r2SCAN meta-GGA predicts that an additional phosphorus atom in the amorphous Ru70Ta30 matrix (relaxed from the largest voids, site-averaged) (remark: a learned potential made the glass) has a net Bader charge on P in the relaxed resting position of -0.53 e, a Bader volume of P at its equilibrium site of 12.6 Å^3, a magnetic moment of P at its equilibrium site of 0 Bohr magnetons and a d_NN of P at its relaxed site of 2.27 Å.
r2SCAN meta-GGA gives the (Si_Ga + H_i) complex in cubic GaP (charge 0, atom: P with 1 Si at 2.28 Å and 3 Ga at 2.37 to 2.38 Å, 2.3 Å from the defect) a P Bader charge q (ground state) of -1.00 e and a change in P Bader charge relative to the perfect crystal of -0.20 e.
r2SCAN meta-GGA gives P_i in CoSi2 in Fm-3m (ground-state configuration, P substitutes on the Co sublattice and kicks the Co atom out, 1 Co + 8 Si nearest neighbours, Co atoms displaced from ideal positions) a Bader charge on P of -1.37 e and a phosphorus atomic volume V from Bader partitioning of 18.1 Å^3.
r2SCAN meta-GGA gives migration of the P interstitial in AuAl2 in Fm-3m (P substituting for Au and displacing it when at rest, top saddle along the 3D diffusion path, P bonded to 3 Al and 3 Au, host Al shifted off ideal lattice positions) a Bader charge on P of -1.19 e and a phosphorus atomic volume V from Bader partitioning of 22.3 Å^3.
r2SCAN meta-GGA gives the (P_In + Se_P) complex in zinc-blende InP in F-43m (charge +1, atom: P with 3 P at 2.25 Å, part of the defect) a P Bader charge q (ground state) of 0.09 e and a change in P Bader charge relative to the perfect crystal of 0.91 e.
r2SCAN meta-GGA predicts that the (La_Zr + P_Si) complex in zircon-type ZrSiO4 (charge 0, atom: P with 4 O at 1.53 to 1.55 Å, part of the defect) has a P Bader charge q (ground state) of 3.76 e.
r2SCAN meta-GGA predicts that P_i in Mo3Si in Pm-3n (other low-energy P position, 1 Si + 5 Mo coordination, distance to nearest ideal Si site 1.42 Å) has a Bader charge on P of -1.30 e and a phosphorus atomic volume V from Bader partitioning of 14.2 Å^3.
r2SCAN meta-GGA predicts that migration of the P interstitial in WSi2 in I4/mmm (kick-out path (P onto the Si site, Si ejected), top saddle of the three-dimensional diffusion network, P bonded to 2 Si and 3 W) has a Bader charge on P of -1.57 e and a phosphorus atomic volume V from Bader partitioning of 15.1 Å^3.
r2SCAN meta-GGA predicts that the bound P–vacancy pair, with the vacancy on the Mo site, in MoN in Pnma (P in 3-fold N coordination) has a Bader charge on P of 1.80 e and a phosphorus atomic volume V from Bader partitioning of 8.5 Å^3.
r2SCAN meta-GGA predicts that P_i in CoSi in P213 (preferred site: substitutional P_Si with a Si_Co antisite and an off-lattice Co, nearest neighbours of P: 6 Co, 2 Si) has a Bader charge on P of -0.35 e and a phosphorus atomic volume V from Bader partitioning of 11.6 Å^3.